Task: estimate the LAK ΔSCF on r²SCAN geometries result for a Ga atom (neighbours O at 1.81, 1.84, 1.86 and 1.90 Å; nearest metal Zn at 3.01 Å) in non-crystalline In–Ga–Zn oxide with [In]:[Ga]:[Zn] = 1:3:6 (defect-free, quenched sample 7) (remark: not checked against measurements; a learned potential made the glass).
Answer: Ga 2p core-level shift (CLS) from the mean Ga binding energy in the pristine film 0.05 eV

Q: What does RPBE//rev-vdW-DF2 give for adsorbed CH₂OH on Me-amd-precovered (2.4 nm⁻²) Ru(101̄5) (1.69 nm² cell, Me-amd: N,N'-dimethylacetamidinate) (remark: the same calculation in rev-vdW-DF2 missed its lab check on clean surfaces; the clean surface's cell may differ in width)?
A: The ΔE_ads relative to the clean surface (positive = weaker adsorption) is 0.90 eV.

Task: estimate the ωB97M-V/SMD//B3LYP-D4 result for the second TS in the aqueous In-P bond-breaking reaction between HF and the In(OH)₂(H₂O)-PH₂ cluster model of InP (1 further explicit water, etchant at 1 mol/L, a path on which the metal first binds the new group; at this point: In-F forms).
Answer: bond order (Wiberg) of the In–P linkage to the departing fragment 0.60, intrinsic atomic orbital partial charge on the central indium atom 1.51 e, net atomic charge of the leaving P from IAO population analysis 0.26 e and Wiberg bond index (WBI) for the incipient In–F bond 0.10

Task: estimate the rev-vdW-DF2 result for WF₆ on clean Nb(110) (coverage 0.81 per nm², reacted: split into WF4 (on Nb) and 2 × F (on Nb), 2 W-F bonds opened) (remark: the same calculation in r2SCAN+rVV10 missed its lab check; other products may be lower).
Answer: reactive adsorption energy relative to the gas-phase molecule (negative = exothermic) -5.15 eV

Q: What does r²SCAN+rVV10 on rescaled rev-vdW-DF2 geometries give for interstitial hydrogen just below the aluminum-terminated (001) surface of θ-phase CuAl₂ (1.4 H atoms/nm², most stable site 2.15 to 5 Å deep) (remark: the same calculation in rev-vdW-DF2 missed its lab check on pure metals)?
A: The ΔE_abs for ½ H₂(g) → H(abs) (exothermic negative) is 0.45 eV and the ΔE vs. H(ads) is 0.49 eV.

Q: What does optB86b-vdW on r²SCAN geometries give for Na migration by the vacancy mechanism in Mo3Al (Pm-3n) (on Mo's site, paired with a vacancy of Mo) (remark: not checked against measurements)?
A: The impurity–vacancy binding energy (positive if attractive) is 1.43 eV.

Q: What does r²SCAN+rVV10//rev-vdW-DF2 give for PF3 adsorbed on Al-terminated Ni2Al3(10-11) (remark: the same calculation in rev-vdW-DF2 missed its lab check on binding energies; an adsorbate has partly split; some starts fell apart, so it may be short-lived)?
A: The harmonic Gibbs free energy of adsorption at 10 Pa and 200 °C is -0.72 eV, the harmonic Gibbs free energy of adsorption at 10 Pa and 300 °C is -0.48 eV and the harmonic Gibbs free energy of adsorption at 10 Pa and 400 °C is -0.24 eV.

Task: estimate the HISS result for a Si dangling bond with N_3 back-bonding and an added S, near the SiO₂-on-Si₃N₄ interface (6.8 Å into the amorphous Si3N4 from interface 1) (remark: one site in one model; the site was built around H, so may be tight; a lower structure may be missing; the passivant also bonds to other atoms; not checked against measurements).
Answer: passivation energy ΔE_pass relative to solid orthorhombic S₈ (negative = exothermic), EF at midgap of amorphous Si₃N₄ 0.62 eV and H₂S passivation energy with H₂ as by-product, negative when exothermic, Fermi level mid-gap in amorphous Si₃N₄ 1.12 eV

Q: What does PBEsol on HSE06 geometries give for a Mg_Hf-W_Hf pair in hafnium zirconium oxide HfZrO₄ (Pc) (polar orthorhombic phase, Hf and Zr in alternate (001) planes, charge -1, spin 1/2, about C1 symmetry, nucleus: O with 1 W at 1.92 Å and 2 Zr at 2.11 to 2.19 Å, 1.92 Å from the atom with the most spin) (remark: the sign means little, as η is near 1)?
A: The ¹⁷O nuclear quadrupole coupling e²Qq/h is 2.29 MHz.

Task: estimate the rev-vdW-DF2//r²SCAN+rVV10 result for the reaction CoCp(CO)2 → Co(C5H5)(CO)* + CO (neutral ligand's displacement) on β-Si₃N₄(0001) surface with 6.0 NH₂/nm² and 6.0 NH/nm² (1.50 nm² cell) (remark: not checked against measurements; a spin crossing wasn't calculated).
Answer: Ea,overall incl. desorption (largest energy increase from any state to a later one) 1.51 eV

Q: What does DFT (r2SCAN) give for an O atom (bonded to 2 In and 1 Ga; to 3 In and 1 Ga without the defect; 2.62 Å from the defect) at two interstitial H from a split H2 (charge 0; as one H on metal and a hydroxyl; the metals nearest to either H are In at 1.8 Å, In at 2.6 Å, In at 2.6 Å, In at 2.6 Å and In at 2.7 Å) in non-crystalline In–Ga–Zn oxide with [In]:[Ga]:[Zn] = 4:1:1 (remark: such values missed their lab check; a learned potential made the glass)?
A: The ¹⁷O C_Q is 3.77 MHz and the electric field gradient asymmetry parameter is 0.29.

Task: estimate the hybrid DFT (HSE06) result for a Cᵢ center in wurtzite BeO (with the pure elements as reservoirs) (remark: a lower state may be missing; not checked against measurements).
Answer: charge-state +4 formation energy (EF at the VB maximum) -2.03 eV, charge-state +2 formation energy (EF at the VB maximum) 1.74 eV, charge-state +1 formation energy (EF at the VB maximum) 5.14 eV, charge-state -1 formation energy (EF at the VB maximum) 14.71 eV and charge-state -2 formation energy (EF at the VB maximum) 21.20 eV

Task: estimate the CCSD(T)//ωB97X-D3(BJ) result for the gas-phase dissociation InMe2(iBu) → InMe2 + iBu (remark: not checked against measurements).
Answer: bond cleavage energy at 0 K 2.64 eV

Task: estimate the DFT (LDA) result for Mg-substituted perovskite SrZrO₃ (1 Mg on Sr sites per 8 formula units) (stress-free, space group Pm, pseudocubic axes a ≤ b ≤ c, single domain at 0 K and fixed strain) (remark: the same calculation in r2SCAN+rVV10 missed its lab check).
Answer: Tr(ε_static)/3 29.5, static dielectric constant ε0 in the a direction 29.8, εb(0) 30.2 and c-axis static dielectric constant 28.5

Task: estimate the ωB97M-V/SMD//B3LYP-D4 with no outer waters result for aqueous-phase [WF₄(OH)(H₂O)]− (octahedral, triplet).
Answer: smallest W–F Wiberg bond index (WBI) 0.52, highest Wiberg bond index (WBI) between W and F 0.57, W–OH Wiberg bond index 0.79 and Wiberg bond index (WBI) of the W–water bond 0.32

Task: estimate the LAK on r²SCAN geometries result for an O atom (bonded to 2 In and 1 Ga; 3.32 Å from the defect) at an O vacancy (charge 0; the missing O was bonded to 1 In and 2 Ga; nearest metals In at 1.2 Å, Ga at 1.6 Å, Ga at 3.2 Å, Ga at 3.3 Å and Ga at 3.4 Å) in non-crystalline In–Ga–Zn oxide with [In]:[Ga]:[Zn] = 1:4:1 (remark: such values missed their lab check; a learned potential made the glass; includes a lasting rearrangement of the glass).
Answer: ¹⁷O C_Q 4.40 MHz